Computed values

| Compound | Space group | Functional | Electrons per atom (filled shells, F 2p) | Band centre from the valence band top (filled shells, F 2p) [eV] |
|---|---|---|---|---|
| PbTcF6 | C2/m, monoclinic | r2SCAN | 5.6 | -4.06 |